Calculated properties

formula; symmetry; case; theory; volume [Å³ per atom]
BaLa2O2; I4/mmm; (110) in-plane biaxial strain of +1%; GGA-PBEsol; 33.5
Co3Si; P63/mmc; under uniaxial strain of +1.5% in the [1-100] direction; r²SCAN; 10.2